Computed values

[transition-state theory on optB88-vdW//r²SCAN+rVV10] amorphous Si3N4, surface groups: 4.3 NH2/nm² + 4.3 NH/nm², reaction N-H* + Hf(NMe2)4 → N-Hf(NMe2)3* + HNMe2 (Hf(NMe2)4 = tetrakis(dimethylamido)hafnium) at a full inhibitor layer of pivalic acid (bound by tBuCOOH + NH2* → C5H9O2* + NH3; 3.4 per nm²), supercell area 1.16 nm², p_gas = 10 Pa (remark: not checked against measurements; from a constrained structure, not a true saddle; its edge-sharing tetrahedra may be unusually reactive; one patch of a glass that a learned potential made; the slab has a lower form; with estimated vibrations): log10 of the first-order rate constant for reaction of the adsorbed species, in s⁻¹, at 250 °C = -85.0
[transition-state theory on rev-vdW-DF2//r²SCAN+rVV10] amorphous Al2O3 with 7.2 OH per nm², reaction O-[C4H12NSi]* + MoO2Cl2 → O-MoOCl2(O[C4H12NSi])* at a full inhibitor layer of bis(dimethylamino)dimethylsilane (bound by SiMe2(NMe2)2 + H* → SiC4H12N* + C2H7N; 1.8 per nm²), 1.11 nm² cell, gas at 10 Pa (remark: not checked against measurements; one patch of a glass that a learned potential made; the slab has a lower form; with estimated vibrations): log10 of the first-order rate constant for reaction of the adsorbed species, in s⁻¹, at 400 °C = -1.6
[transition-state theory on rev-vdW-DF2//r²SCAN+rVV10] bare ruthenium(0001), reaction Ru(acac)2(CO)2 → Ru(acac)(CO)2* + acac* (Ru(acac)2(CO)2 = bis(acetylacetonato)dicarbonylruthenium), supercell area 1.57 nm², p_gas = 10 Pa (remark: this method missed its lab check on sticking probabilities; a higher saddle may lie on the way; crowded by its periodic images; the adsorbed molecule has a nearly broken bond; with estimated vibrations): log10 of the first-order rate constant for reaction of the adsorbed species, in s⁻¹, at 250 °C = 6.0
[transition-state theory on optB88-vdW//r²SCAN+rVV10] bare tungsten(110), reaction MeSH → CH3S* + H* (by C-H scission; MeSH = methanethiol), supercell area 1.13 nm², p_gas = 10 Pa (remark: r2SCAN+rVV10 missed its lab check on sticking probabilities; with estimated vibrations): log10 of the first-order rate constant for reaction of the adsorbed species, in s⁻¹, at 250 °C = 6.2
[transition-state theory on ωB97M-V//r²SCAN+rVV10] amorphous HfO2 surface with an OH density of 6.7 nm⁻², reaction O-H* + HfCl4 → O-HfCl3* + HCl at a full inhibitor layer of ethanol (bound by EtOH + OH* → C2H5O* + H2O; 5.9 per nm²), less one molecule per cell,, supercell area 1.19 nm², p_gas = 10 Pa (remark: not checked against measurements; one patch of a glass that a learned potential made; with estimated vibrations): log10 of the first-order rate constant for reaction of the adsorbed species, in s⁻¹, at 250 °C = 2.8
[transition-state theory on HSE06-D3(BJ)//r²SCAN+rVV10] amorphous SiO2 with 4.1 OH per nm², reaction O-H* + Ru(chd)(CO)3 → O-Ru(CO)3(chd·H)* (Ru(chd)(CO)3 = tricarbonyl(1,3-cyclohexadiene)ruthenium) at a full inhibitor layer of (dimethylamino)trimethylsilane (bound by SiMe3(NMe2) + H* → SiC3H9* + C2H7N; 2.8 per nm²), 1.45 nm² cell, gas at 10 Pa (remark: not checked against measurements; from a constrained structure, not a true saddle; one patch of a glass that a learned potential made; the slab has a lower form; with estimated vibrations): log10 of the first-order rate constant for reaction of the adsorbed species, in s⁻¹, at 250 °C = -34.0
[transition-state theory on rev-vdW-DF2//r²SCAN+rVV10] bare molybdenum(110), reaction Mo(NtBu)2(NMe2)2 → Mo(NtBu)(NMe2)2* + NtBu* (Mo(NtBu)2(NMe2)2 = bis(tert-butylimido)bis(dimethylamido)molybdenum) at a full inhibitor layer of trimethoxy(propyl)silane (bound by Si(nPr)(OMe)3 → SiC5H13O2* + CH2O* + ½ H2; 2.0 per nm²), less one molecule per cell,, supercell area 1.54 nm², p_gas = 10 Pa (remark: not checked against measurements; a structure isn't fully relaxed; from a constrained structure, not a true saddle; the inhibitors move aside, over an unknown barrier; the top may be a constrained point on the way into the layer; with estimated vibrations): log10 of the first-order rate constant for reaction of the adsorbed species, in s⁻¹, at 250 °C = -29.9
[transition-state theory on rev-vdW-DF2//r²SCAN+rVV10] clean TiN(100) surface, reaction RuCp2 → C10H9Ru* + H* (by C-H scission, with the H going to the surface's N; RuCp2 = bis(cyclopentadienyl)ruthenium) at a full inhibitor layer of ethanol (bound by EtOH → C2H5O* + ½ H2; 6.7 per nm²), supercell area 1.78 nm², p_gas = 10 Pa (remark: not checked against measurements; from a constrained structure, not a true saddle; with estimated vibrations): log10 of the first-order rate constant for reaction of the adsorbed species, in s⁻¹, at 250 °C = -28.3
[transition-state theory on optB88-vdW//r²SCAN+rVV10] bare Pt(111), reaction Hf(NEtMe)4 → Hf(NEtMe)3* + NEtMe* (Hf(NEtMe)4 = tetrakis(ethylmethylamido)hafnium), 1.07 nm² cell, gas at 10 Pa (remark: r2SCAN+rVV10 missed its lab check on sticking probabilities; crowded by its periodic images; its electronic state is in doubt; the saddle may be that of another motion): log10 of the first-order rate constant for reaction of the adsorbed species, in s⁻¹, at 250 °C = 8.1
[transition-state theory on rev-vdW-DF2//r²SCAN+rVV10] dimerized Si(100)-(2×1) surface saturated with one H atom per dimer atom, reaction HfI4 → HfI3* + I* (opening one of the surface's Si-Si bonds), supercell area 1.18 nm², p_gas = 10 Pa (remark: this method missed its lab check on sticking probabilities; a lower path may exist; with estimated vibrations): log10 of the first-order rate constant for reaction of the adsorbed species, in s⁻¹, at 250 °C = -9.2
[transition-state theory on rev-vdW-DF2//r²SCAN+rVV10] bare copper(111), reaction Ru(tmm)(CO)3 → Ru(tmm)(CO)2* + CO* (Ru(tmm)(CO)3 = tricarbonyl(trimethylenemethane)ruthenium) at a full inhibitor layer of methanesulfonic acid (bound by MeSO3H → CH3SO3* + ½ H2; 5.4 per nm²), supercell area 1.48 nm², p_gas = 10 Pa (remark: not checked against measurements; a higher saddle may lie on the way; a surface atom is drawn up, over an unknown barrier; an unconfirmed saddle; the inhibitors move aside, over an unknown barrier; the reference layer relaxed to a lower form; with estimated vibrations): log10 of the first-order rate constant for reaction of the adsorbed species, in s⁻¹, at 250 °C = -5.2
[transition-state theory on optB88-vdW//r²SCAN+rVV10] amorphous Ta2O5 surface with an OH density of 4.7 nm⁻², reaction O-H* + MoCl5 → O-MoCl4* + HCl at a full inhibitor layer of butanethiol (bound by BuSH + OH* → C4H9S* + H2O; 3.1 per nm²), supercell area 1.27 nm², p_gas = 10 Pa (remark: not checked against measurements; from a constrained structure, not a true saddle; one patch of a glass that a learned potential made; the reference layer relaxed to a lower form; the slab has a lower form; with estimated vibrations): log10 of the first-order rate constant for reaction of the adsorbed species, in s⁻¹, at 400 °C = 3.3